Relaxed structures from a DFT study of a Ge vacancy near the interface of SiO2 on Si0.5Ge0.5(001) strained to Si

They can include metastable forms and reference structures, such as a clean host or a free molecule. Learned potentials proposed many of the starting structures, and made any amorphous part.

A periodic cell (Ge43H6O69Si89, charge +2), relaxed in r2SCAN:
207
Lattice="10.8886 0 0 0 10.8886 0 0.5626 0.159 30.5215" pbc="T T T"
O 2.856 8.148 0.155
O 8.38 2.651 0.284
Si 4.403 4.118 0.622
Si 1.685 7.068 0.584
Si 3.937 9.307 0.617
Si 1.322 1.226 0.703
Si 9.14 9.093 0.747
Si 7.281 1.521 0.769
Si 9.455 3.769 0.842
Si 7.521 7.324 0.767
Si 2.806 5.38 1.856
Ge 5.626 8.206 1.926
Si 8.33 5.475 2.02
Ge 0.135 8.221 1.971
Si 2.816 10.862 2.008
Ge 5.718 2.769 2.066
Si 8.278 10.8 2.131
Ge 0.117 2.619 2.181
Ge 4.208 6.749 3.287
Ge 4.221 1.352 3.385
Si 1.554 4.072 3.388
Si 1.481 9.549 3.426
Si 7.026 4.137 3.472
Ge 9.719 6.788 3.462
Si 6.87 9.521 3.483
Ge 9.622 1.255 3.554
Si 2.877 8.165 4.718
Si 2.884 2.75 4.796
Ge 5.562 5.426 4.809
Si 8.288 8.185 4.822
Si 8.325 2.744 4.86
Ge 0.199 5.365 4.864
Ge 0.139 10.8 4.932
Ge 5.545 10.838 4.91
Ge 1.539 1.384 6.221
Si 4.235 4.074 6.226
Ge 1.602 6.84 6.233
Ge 6.969 1.364 6.253
Si 9.668 4.064 6.255
Ge 6.919 6.803 6.26
Si 4.105 9.463 6.252
Si 9.603 9.478 6.279
Si 2.904 5.402 7.605
Si 8.305 5.406 7.615
Ge 0.144 8.162 7.647
Si 2.836 10.869 7.627
Ge 0.166 2.756 7.663
Ge 5.597 2.752 7.652
Ge 5.458 8.108 7.722
Si 8.265 10.828 7.658
Ge 4.179 1.366 9.016
Si 6.947 4.131 9.027
Ge 9.638 6.77 9.031
Si 1.531 9.517 9.017
Ge 9.622 1.355 9.058
Si 1.576 4.117 9.069
Si 6.892 9.498 9.078
Ge 5.481 5.55 10.318
Si 2.893 2.758 10.447
Si 8.295 8.172 10.399
Si 8.282 2.785 10.49
Ge 11.034 5.405 10.453
Si 2.878 8.25 10.467
Ge 11.039 10.85 10.499
Ge 5.55 10.908 10.451
Si 4.218 4.138 11.809
Ge 1.578 6.785 11.817
Ge 6.945 6.83 11.816
Si 9.597 9.491 11.81
Ge 1.561 1.379 11.854
Ge 6.912 1.418 11.874
Si 9.658 4.087 11.877
Si 4.181 9.592 11.859
Ge 10.975 8.142 13.198
Ge 5.584 8.262 13.21
Si 8.22 10.818 13.175
Ge 11.061 2.745 13.27
Ge 5.566 2.839 13.344
Si 2.918 5.426 13.257
Si 8.308 5.429 13.257
Si 2.852 10.913 13.327
Ge 9.599 1.261 14.499
Si 1.589 4.095 14.649
Ge 4.268 6.864 14.628
Si 1.466 9.457 14.557
Si 7.013 4.171 14.742
Ge 9.627 6.793 14.731
Si 6.918 9.555 14.675
Ge 4.175 1.426 14.804
Si 10.932 10.736 15.862
Si 8.375 2.676 15.959
Si 2.811 8.187 15.97
Ge 11.114 5.402 16.076
Ge 5.817 5.734 16.127
Si 8.266 8.244 16.073
Si 3.017 3.01 16.218
Ge 5.614 10.912 16.166
O 1.073 0.914 16.553
Si 10.079 3.625 17.242
Si 7.312 1.185 17.42
Si 4.233 4.614 17.37
Si 1.822 6.601 17.388
Si 3.98 9.626 17.361
Si 9.437 9.761 17.379
Si 0.8 2.011 17.724
O 2.295 2.666 17.699
Ge 6.957 7.189 17.788
O 3.052 5.639 17.887
O 8.408 10.942 17.893
H 3.054 10.581 18.029
O 5.02 3.99 18.641
H 9.638 4.034 18.584
O 6.807 2.028 18.713
O 1.109 7.229 18.699
O 9.994 8.969 18.695
Si 5.348 8.578 18.9
O 11.209 1.2 19.032
Si 6.329 3.417 19.4
O 7.555 4.488 19.411
O 9.609 6.422 19.458
Si 10.645 7.682 19.457
Si 8.034 6.029 19.675
O 5.948 9.873 19.721
O 4.768 7.537 20.028
Si 10.942 1.242 20.633
O 5.867 3.116 20.895
O 11.066 8.148 20.939
O 9.353 1.189 20.999
O 0.701 2.62 21.135
Si 5.658 10.422 21.234
O 0.726 10.784 21.245
O 4.664 0.801 21.288
O 7.774 6.329 21.254
O 3.28 2.989 21.514
Si 4.579 7.672 21.647
Si 4.73 2.352 21.755
O 7.061 10.903 21.84
O 1.605 4.98 21.904
Si 10.958 9.45 21.901
O 3.056 7.272 21.996
O 4.957 9.201 22.044
Si 8.616 0.262 22.123
Si 1.798 3.36 22.059
O 9.375 9.72 22.137
O 5.541 6.669 22.457
Si 7.034 6.108 22.693
Si 2.349 6.079 22.832
O 7.01 4.548 23.145
O 5.23 2.528 23.285
O 0.806 9.169 23.298
O 8.757 0.966 23.561
O 1.52 2.821 23.552
O 3.493 5.248 23.623
O 1.367 6.698 23.947
O 7.715 6.966 23.884
Si 6.229 3.5 24.117
H 1.975 3.215 24.304
Si 0.681 8.063 24.469
O 10.035 7.739 24.763
Si 8.108 1.204 25.014
O 7.229 2.562 24.969
O 5.365 4.368 25.178
Si 3.939 5.115 25.16
Si 8.6 7.213 25.216
O 7.204 10.797 25.435
O 2.772 4.19 25.82
O 1.366 8.613 25.809
O 4.053 6.565 25.851
O 9.337 1.422 26.045
O 8.741 5.805 26.027
O 7.974 8.354 26.191
O 5.452 8.823 26.224
Si 6.9 9.544 26.424
H 2.832 10.604 26.378
O 0.783 2.67 26.672
Si 4.557 7.66 26.93
Si 2.159 9.434 26.95
Si 2.06 3.55 27.117
Si 10.178 2.226 27.154
O 9.386 3.604 27.511
Si 8.99 5.181 27.497
O 3.268 8.403 27.577
O 3.144 2.607 27.859
O 5.307 4.159 27.936
O 6.939 10.157 27.938
O 5.423 6.842 28.049
O 1.652 4.762 28.102
O 1.116 9.944 28.09
O 10.202 6.027 28.205
O 5.422 1.454 28.255
O 10.374 1.188 28.4
O 7.627 5.354 28.351
Si 4.599 2.817 28.519
Si 6.042 5.452 28.602
Si 6.182 0.224 28.992
Si 0.6 5.522 29.051
Si 11.035 10.76 29.084
O 9.918 9.743 29.704
O 1.409 6.719 29.792
O 5.105 10.219 29.825
H 7.8 7.216 29.864
O 7.26 0.894 29.995
O 4.455 3.103 30.119
O 10.933 4.465 30.139
H 2.454 2.284 30.225
O 5.781 5.369 30.22
O 0.95 0.313 30.423

A periodic cell (Ge43H6O69Si89, charge +4), relaxed in r2SCAN:
207
Lattice="10.8886 0 0 0 10.8886 0 0.5626 0.159 30.5215" pbc="T T T"
O 2.832 8.176 0.171
O 8.375 2.658 0.287
Si 1.672 7.077 0.55
Si 1.305 1.223 0.648
Si 4.394 4.12 0.578
Si 3.934 9.326 0.591
Si 7.281 1.516 0.725
Si 7.49 7.313 0.722
Si 9.111 9.084 0.692
Si 9.464 3.776 0.809
Si 2.811 5.39 1.866
Ge 5.617 8.203 1.919
Ge 5.698 2.752 2.05
Si 8.324 5.483 2.002
Ge 0.097 8.226 1.969
Si 2.807 10.894 1.993
Si 8.285 10.796 2.131
Ge 0.134 2.624 2.164
Ge 4.204 6.76 3.276
Ge 4.213 1.359 3.385
Si 1.547 4.082 3.376
Si 7.03 4.116 3.422
Si 1.473 9.561 3.379
Ge 9.632 1.267 3.522
Ge 9.7 6.788 3.452
Si 6.867 9.521 3.465
Si 2.855 8.184 4.709
Si 2.881 2.771 4.816
Ge 5.584 5.414 4.785
Si 8.269 8.181 4.839
Si 8.324 2.74 4.867
Ge 0.196 5.381 4.866
Ge 0.135 10.804 4.934
Ge 5.534 10.836 4.908
Ge 1.542 1.383 6.22
Ge 6.962 1.354 6.243
Si 4.231 4.115 6.218
Si 9.678 4.062 6.246
Ge 1.603 6.837 6.212
Ge 6.913 6.786 6.249
Si 4.116 9.441 6.24
Si 9.592 9.482 6.274
Ge 5.587 2.76 7.647
Si 8.314 5.405 7.617
Si 3.092 5.617 7.636
Ge 0.15 8.164 7.644
Si 2.845 10.856 7.629
Ge 0.205 2.787 7.68
Ge 5.282 7.902 7.72
Si 8.226 10.799 7.677
Ge 4.183 1.362 9.006
Si 6.971 4.108 9.032
Si 1.671 4.196 9.014
Ge 9.649 6.768 9.024
Si 6.808 9.4 9.026
Si 1.529 9.52 9.034
Ge 9.624 1.353 9.055
Si 2.894 2.767 10.44
Ge 11.064 5.395 10.443
Si 8.284 8.166 10.39
Ge 5.554 10.88 10.442
Si 8.303 2.764 10.505
Ge 5.63 5.418 10.508
Si 2.829 8.279 10.537
Ge 11.032 10.858 10.506
Ge 1.567 6.769 11.843
Si 9.59 9.489 11.805
Ge 1.564 1.384 11.854
Ge 6.917 1.397 11.87
Si 4.199 4.092 11.862
Si 9.679 4.082 11.875
Ge 7 6.855 11.881
Si 4.189 9.597 11.879
Ge 10.964 8.143 13.21
Ge 5.583 8.261 13.241
Si 8.223 10.809 13.186
Ge 11.072 2.742 13.288
Si 2.919 5.425 13.286
Si 8.346 5.413 13.29
Si 2.852 10.916 13.339
Ge 5.584 2.808 13.37
Ge 9.597 1.262 14.508
Si 1.467 9.452 14.563
Si 1.593 4.097 14.672
Ge 4.268 6.86 14.653
Si 6.922 9.554 14.695
Ge 4.184 1.41 14.826
Si 7.028 4.158 14.761
Ge 9.644 6.787 14.763
Si 10.934 10.736 15.867
Si 8.388 2.669 15.986
Si 2.812 8.188 15.985
Ge 11.122 5.396 16.109
Ge 5.837 5.738 16.132
Si 8.264 8.227 16.083
Si 3.027 2.999 16.232
Ge 5.618 10.902 16.192
O 1.074 0.922 16.543
Si 10.092 3.617 17.274
Si 7.315 1.179 17.445
Si 4.245 4.617 17.401
Si 1.829 6.605 17.418
Si 3.975 9.624 17.379
Si 9.439 9.751 17.406
Si 0.815 1.997 17.742
O 2.315 2.653 17.707
Ge 6.965 7.18 17.821
O 3.06 5.635 17.896
O 8.411 10.931 17.902
H 3.049 10.588 18.034
H 9.646 4.023 18.614
O 6.814 2.023 18.73
O 5.044 3.991 18.65
O 1.123 7.231 18.724
O 10.009 8.961 18.705
Si 5.347 8.584 18.921
O 11.217 1.163 19.025
Si 6.345 3.412 19.428
O 7.572 4.482 19.414
O 9.621 6.421 19.464
Si 10.658 7.68 19.489
Si 8.056 6.015 19.703
O 5.944 9.886 19.719
O 4.771 7.533 20.03
Si 10.955 1.236 20.636
O 5.877 3.119 20.915
O 9.366 1.188 20.992
O 11.069 8.153 20.963
O 0.718 2.628 21.089
Si 5.664 10.428 21.244
O 4.67 0.806 21.296
O 7.782 6.324 21.266
O 0.742 10.787 21.259
O 3.288 2.998 21.509
Si 4.58 7.672 21.655
Si 4.731 2.355 21.771
O 7.075 10.903 21.83
O 1.607 4.988 21.881
Si 10.971 9.46 21.927
Si 1.798 3.367 22.037
O 3.054 7.281 21.991
O 4.968 9.2 22.043
Si 8.625 0.273 22.126
O 9.39 9.735 22.162
O 5.541 6.662 22.453
Si 7.032 6.104 22.705
Si 2.346 6.081 22.82
O 7.014 4.546 23.155
O 5.226 2.531 23.3
O 0.823 9.174 23.32
O 1.498 2.821 23.523
O 8.749 1 23.554
O 3.495 5.25 23.604
O 1.367 6.692 23.942
O 7.709 6.975 23.884
Si 6.227 3.504 24.13
H 1.96 3.202 24.276
Si 0.686 8.053 24.474
O 10.038 7.733 24.76
Si 8.099 1.21 25.008
O 7.22 2.568 24.993
Si 3.932 5.12 25.142
O 5.362 4.384 25.182
Si 8.602 7.213 25.209
O 7.2 10.793 25.412
O 2.767 4.186 25.795
O 4.028 6.565 25.848
O 1.362 8.586 25.829
O 8.734 5.8 26.018
O 9.322 1.409 26.054
O 7.979 8.351 26.191
O 5.452 8.816 26.195
Si 6.899 9.538 26.393
H 2.817 10.606 26.353
O 0.774 2.665 26.65
Si 4.554 7.664 26.909
Si 2.164 9.432 26.939
Si 10.173 2.226 27.139
Si 2.052 3.545 27.083
O 9.39 3.604 27.515
Si 8.983 5.178 27.482
O 3.284 8.421 27.582
O 3.133 2.601 27.836
O 5.297 4.16 27.927
O 6.931 10.151 27.913
O 5.423 6.848 28.034
O 1.651 4.757 28.079
O 1.134 9.947 28.099
O 10.19 6.031 28.202
O 5.42 1.463 28.251
O 7.625 5.346 28.349
O 10.382 1.202 28.403
Si 4.583 2.82 28.491
Si 6.039 5.457 28.573
Si 6.182 0.223 28.954
Si 0.6 5.522 29.014
Si 11.029 10.76 29.06
O 9.897 9.737 29.665
O 1.412 6.719 29.767
H 7.764 7.204 29.822
O 5.109 10.227 29.812
O 7.272 0.88 29.967
H 2.403 2.263 30.137
O 4.419 3.108 30.1
O 10.949 4.473 30.126
O 5.774 5.373 30.202
O 0.906 0.288 30.443

A periodic cell (Ge43H6O69Si89, charge +1, net moment 1 μB), relaxed in r2SCAN:
207
Lattice="10.8886 0 0 0 10.8886 0 0.5626 0.159 30.5215" pbc="T T T"
O 2.831 8.128 0.165
O 8.35 2.632 0.285
Si 4.389 4.099 0.642
Si 1.665 7.046 0.609
Si 3.916 9.285 0.63
Si 1.307 1.203 0.715
Si 7.257 1.503 0.79
Si 9.428 3.75 0.845
Si 7.488 7.316 0.772
Si 9.122 9.076 0.762
Si 2.794 5.362 1.873
Ge 5.604 8.195 1.95
Si 8.295 5.462 2.013
Ge 0.108 8.192 2.001
Si 2.796 10.835 2.019
Ge 5.69 2.743 2.09
Si 8.258 10.783 2.145
Ge 0.093 2.603 2.176
Ge 4.194 6.731 3.312
Ge 4.202 1.305 3.408
Si 1.528 4.05 3.389
Si 1.478 9.516 3.449
Si 7 4.127 3.482
Ge 9.667 6.758 3.477
Si 6.855 9.509 3.509
Ge 9.61 1.236 3.56
Si 2.869 2.724 4.788
Ge 5.542 5.41 4.847
Si 2.875 8.138 4.765
Si 8.304 2.731 4.858
Ge 0.174 5.359 4.857
Si 8.24 8.156 4.862
Ge 0.125 10.776 4.936
Ge 5.515 10.797 4.954
Ge 1.531 1.356 6.215
Si 9.658 4.04 6.242
Si 4.179 4.05 6.224
Ge 1.578 6.785 6.231
Ge 6.95 1.357 6.256
Ge 6.867 6.795 6.329
Si 4.14 9.372 6.337
Si 9.589 9.458 6.282
Ge 5.581 2.764 7.647
Si 2.895 5.392 7.639
Si 8.315 5.396 7.609
Ge 0.148 8.149 7.635
Si 2.846 10.848 7.616
Ge 0.144 2.723 7.658
Si 8.249 10.818 7.655
Ge 5.381 7.969 7.984
Ge 4.187 1.349 9.004
Ge 9.604 1.339 9.042
Si 1.548 4.08 9.027
Si 6.951 4.141 9.023
Ge 9.646 6.766 9.03
Si 1.526 9.521 9.002
Si 6.904 9.496 9.076
Si 5.594 5.626 10.262
Si 2.889 2.754 10.402
Ge 11.057 5.4 10.435
Si 8.325 8.192 10.398
Si 2.933 8.264 10.406
Ge 5.578 10.92 10.45
Si 8.292 2.791 10.479
Ge 11.049 10.861 10.483
Ge 4.268 4.209 11.715
Ge 1.583 1.388 11.838
Ge 1.611 6.806 11.77
Ge 6.974 6.828 11.794
Si 9.623 9.502 11.805
Si 4.196 9.603 11.841
Ge 6.932 1.431 11.873
Si 9.677 4.095 11.861
Si 8.335 5.44 13.244
Si 2.933 5.462 13.237
Ge 11.013 8.153 13.174
Ge 5.605 8.266 13.184
Si 8.243 10.828 13.169
Ge 11.081 2.754 13.252
Ge 5.595 2.863 13.331
Si 2.874 10.922 13.311
Ge 9.623 1.274 14.491
Si 1.488 9.469 14.545
Si 1.616 4.106 14.621
Ge 4.286 6.885 14.617
Si 7.038 4.189 14.731
Ge 9.659 6.804 14.708
Si 6.934 9.559 14.655
Ge 4.19 1.446 14.783
Si 8.394 2.689 15.949
Si 10.951 10.744 15.851
Si 2.831 8.204 15.965
Ge 11.144 5.413 16.054
Ge 5.831 5.743 16.114
Si 8.288 8.252 16.056
Ge 5.634 10.927 16.143
Si 3.035 3.024 16.202
O 1.094 0.909 16.561
Si 10.102 3.64 17.222
Si 7.332 1.192 17.402
Si 4.249 4.624 17.351
Si 1.843 6.609 17.375
Si 4.005 9.642 17.351
Si 9.453 9.768 17.357
Si 0.816 2.023 17.71
O 2.31 2.679 17.686
Ge 6.974 7.199 17.768
O 3.076 5.653 17.884
O 8.425 10.949 17.884
H 3.089 10.596 18.035
O 5.034 3.995 18.627
H 9.674 4.051 18.569
O 6.821 2.027 18.703
O 1.123 7.227 18.691
O 10.009 8.976 18.679
Si 5.371 8.585 18.885
O 11.221 1.228 19.031
Si 6.343 3.421 19.379
O 7.572 4.489 19.395
Si 10.657 7.687 19.438
O 9.619 6.43 19.458
Si 8.041 6.035 19.656
O 5.971 9.878 19.716
O 4.792 7.55 20.026
Si 10.946 1.26 20.627
O 5.881 3.127 20.879
O 11.078 8.157 20.923
O 9.358 1.212 21.003
O 0.707 2.633 21.143
O 7.774 6.321 21.241
Si 5.664 10.438 21.217
O 0.722 10.796 21.238
O 4.665 0.814 21.262
O 3.29 3.006 21.497
Si 4.597 7.688 21.641
Si 4.739 2.365 21.731
O 7.058 10.935 21.834
O 1.617 4.994 21.902
Si 10.95 9.457 21.88
O 3.075 7.283 21.993
O 4.963 9.222 22.037
Si 8.616 0.273 22.113
Si 1.811 3.374 22.054
O 9.363 9.725 22.1
O 5.559 6.697 22.469
Si 7.048 6.116 22.686
Si 2.36 6.094 22.828
O 7.005 4.56 23.151
O 5.232 2.533 23.265
O 0.778 9.181 23.289
O 1.546 2.832 23.549
O 8.762 0.946 23.566
O 3.496 5.262 23.629
O 1.368 6.718 23.931
O 7.759 6.968 23.866
Si 6.224 3.499 24.111
H 1.99 3.233 24.303
Si 0.688 8.081 24.466
O 10.055 7.745 24.814
Si 8.102 1.193 25.013
O 7.226 2.553 24.953
O 5.352 4.35 25.179
Si 3.932 5.109 25.167
Si 8.608 7.211 25.223
O 7.192 10.791 25.438
O 2.755 4.191 25.819
O 1.413 8.647 25.776
O 4.052 6.554 25.865
O 9.327 1.415 26.046
O 8.73 5.799 26.029
O 7.96 8.35 26.186
O 5.441 8.813 26.239
Si 6.888 9.54 26.433
H 2.853 10.619 26.448
O 0.774 2.66 26.673
Si 4.551 7.648 26.951
Si 2.163 9.435 26.969
Si 2.049 3.544 27.121
Si 10.169 2.214 27.16
O 9.377 3.595 27.505
Si 8.982 5.173 27.5
O 3.257 8.386 27.593
O 3.14 2.601 27.849
O 5.306 4.142 27.941
O 6.929 10.153 27.943
O 1.639 4.75 28.108
O 5.416 6.826 28.063
O 1.081 9.915 28.082
O 10.198 6.019 28.197
O 5.4 1.435 28.265
O 10.364 1.172 28.398
O 7.62 5.343 28.352
Si 4.588 2.805 28.529
Si 6.036 5.434 28.619
Si 6.16 0.206 29.009
Si 0.584 5.507 29.062
Si 11.016 10.74 29.091
O 9.897 9.731 29.713
O 1.391 6.696 29.808
O 5.085 10.185 29.824
H 7.754 7.239 29.865
O 7.231 0.878 30.011
O 4.436 3.096 30.122
O 10.894 4.441 30.125
H 2.448 2.254 30.235
O 5.777 5.343 30.231
O 0.949 0.29 30.413

A periodic cell (Ge43H6O69Si89, charge -2), relaxed in r2SCAN:
207
Lattice="10.8886 0 0 0 10.8886 0 0.5626 0.159 30.5215" pbc="T T T"
O 2.802 8.211 0.169
O 8.332 2.697 0.28
Si 1.65 7.113 0.635
Si 1.294 1.272 0.74
Si 4.37 4.169 0.67
Si 3.896 9.356 0.669
Si 7.242 1.569 0.808
Si 7.461 7.383 0.795
Si 9.11 9.129 0.782
Si 9.399 3.813 0.883
Si 2.768 5.422 1.902
Si 8.264 5.529 2.042
Ge 0.088 8.246 2.022
Ge 5.575 8.256 1.982
Si 2.785 0.04 2.051
Ge 5.681 2.829 2.1
Si 8.245 10.844 2.149
Ge 0.063 2.653 2.203
Ge 4.171 1.455 3.441
Si 1.488 4.11 3.428
Ge 4.165 6.792 3.356
Si 6.969 4.202 3.53
Ge 9.632 6.827 3.506
Si 1.461 9.579 3.46
Si 6.835 9.591 3.519
Ge 9.577 1.294 3.595
Si 2.837 8.206 4.791
Ge 5.501 0.049 4.911
Si 8.279 2.797 4.896
Si 2.853 2.863 4.886
Ge 0.125 5.419 4.885
Ge 5.506 5.472 4.911
Si 8.198 8.218 4.886
Ge 0.112 10.837 4.954
Ge 1.539 6.811 6.249
Ge 1.507 1.421 6.251
Ge 6.918 1.446 6.299
Si 9.61 4.101 6.303
Si 4.155 9.53 6.253
Si 9.563 9.521 6.291
Si 4.112 4.232 6.391
Ge 6.824 6.891 6.376
Ge 11.006 8.194 7.63
Si 2.81 10.862 7.617
Ge 5.526 2.831 7.703
Ge 11.027 2.78 7.696
Si 8.236 5.446 7.668
Si 8.253 10.885 7.674
Si 2.891 5.693 7.886
Ge 5.295 8.172 7.887
Ge 4.17 1.339 9.032
Ge 9.656 6.765 9.05
Si 1.726 9.297 8.989
Si 6.907 9.539 9.046
Ge 9.665 1.32 9.079
Si 1.551 4.126 9.051
Si 6.864 4.204 9.117
Si 3.489 7.518 9.693
Si 2.891 2.759 10.438
Si 8.284 8.163 10.388
Ge 0.275 10.708 10.427
Si 8.274 2.768 10.48
Ge 11.055 5.387 10.489
Ge 5.359 5.664 10.46
Ge 5.533 10.851 10.474
Ge 1.791 6.814 11.613
Si 4.124 9.312 11.621
Ge 1.613 1.298 11.818
Si 9.657 9.433 11.778
Ge 6.927 1.363 11.863
Si 9.681 4.038 11.87
Si 4.256 4.069 11.859
Ge 7.006 6.777 11.862
Ge 11.101 8.047 13.076
Si 8.273 10.765 13.14
Ge 11.106 2.675 13.225
Si 2.904 5.384 13.215
Ge 5.601 8.258 13.153
Si 2.942 10.746 13.185
Si 8.365 5.382 13.268
Ge 5.591 2.764 13.352
Ge 9.636 1.218 14.477
Si 1.499 9.405 14.494
Si 1.618 4.036 14.621
Ge 4.29 6.829 14.569
Si 6.945 9.51 14.639
Ge 4.187 1.319 14.745
Si 7.043 4.12 14.725
Ge 9.72 6.758 14.675
Si 10.967 10.672 15.813
Si 8.401 2.626 15.942
Si 2.829 8.133 15.938
Si 8.31 8.19 16.022
Ge 11.155 5.351 16.056
Ge 5.827 5.688 16.085
Ge 5.655 10.866 16.146
Si 3.05 2.933 16.166
O 1.099 0.81 16.588
Si 10.108 3.578 17.215
Si 4.257 4.551 17.31
Si 4.013 9.57 17.324
Si 9.465 9.704 17.317
Si 7.354 1.129 17.399
Si 1.862 6.534 17.362
Si 0.832 1.968 17.684
O 2.332 2.603 17.677
Ge 6.975 7.155 17.738
O 3.092 5.575 17.891
O 8.454 10.887 17.892
H 3.114 10.516 18.047
O 5.048 3.917 18.599
H 9.688 3.949 18.582
O 6.87 1.969 18.729
O 1.149 7.148 18.706
O 10.038 8.922 18.659
Si 5.376 8.531 18.858
O 0.362 1.214 19.048
Si 6.361 3.372 19.353
O 7.576 4.455 19.422
Si 10.674 7.633 19.41
O 9.625 6.385 19.476
Si 8.033 6.015 19.627
O 5.968 9.827 19.724
O 4.79 7.517 20.036
Si 10.946 1.232 20.621
O 5.883 3.096 20.866
O 11.076 8.119 20.911
O 9.355 1.178 20.997
O 0.688 2.591 21.202
O 7.764 6.318 21.231
Si 5.659 10.401 21.204
O 0.715 10.767 21.245
O 4.665 0.785 21.272
O 3.285 2.976 21.499
Si 4.589 7.669 21.634
Si 4.744 2.342 21.713
O 7.05 10.899 21.844
O 1.612 4.963 21.916
Si 10.942 9.418 21.857
O 3.064 7.267 22.005
O 4.948 9.202 22.047
Si 8.611 0.241 22.101
Si 1.813 3.343 22.069
O 9.358 9.693 22.103
O 5.545 6.684 22.484
Si 7.043 6.118 22.668
Si 2.349 6.076 22.829
O 7.005 4.561 23.144
O 5.227 2.53 23.255
O 0.771 9.15 23.274
O 8.763 0.928 23.554
O 1.58 2.823 23.581
O 3.488 5.25 23.634
O 1.35 6.693 23.935
O 7.741 6.97 23.865
Si 6.218 3.502 24.093
H 2.019 3.255 24.321
Si 0.674 8.063 24.458
O 10.037 7.743 24.807
O 7.231 2.561 24.929
Si 8.115 1.207 24.999
O 5.348 4.347 25.17
Si 3.938 5.125 25.171
Si 8.585 7.224 25.223
O 7.204 10.816 25.446
O 2.755 4.238 25.847
O 4.076 6.585 25.834
O 1.395 8.635 25.768
O 9.346 1.457 26.017
O 8.705 5.82 26.038
O 7.948 8.375 26.181
O 5.434 8.856 26.23
Si 6.883 9.573 26.449
H 2.83 10.615 26.404
O 0.773 2.708 26.68
Si 4.554 7.677 26.934
Si 2.142 9.442 26.954
Si 10.169 2.248 27.158
Si 2.045 3.589 27.151
O 9.363 3.622 27.495
Si 8.976 5.202 27.516
O 3.248 8.4 27.567
O 3.139 2.641 27.86
O 5.3 4.184 27.936
O 6.912 10.195 27.949
O 5.43 6.862 28.032
O 1.628 4.789 28.134
O 1.062 9.942 28.051
O 10.201 6.053 28.18
O 5.392 1.477 28.264
O 10.355 1.192 28.375
O 7.615 5.369 28.363
Si 4.587 2.85 28.55
Si 6.029 5.473 28.63
Si 6.151 0.254 29.032
Si 0.574 5.56 29.093
Si 11.022 10.773 29.094
O 9.906 9.775 29.716
O 1.387 6.757 29.806
O 5.074 10.236 29.834
H 7.725 7.316 29.882
O 7.23 0.946 30.003
O 4.44 3.155 30.128
O 10.857 4.508 30.14
O 5.739 5.412 30.223
H 2.421 2.357 30.278
O 0.996 0.353 30.363
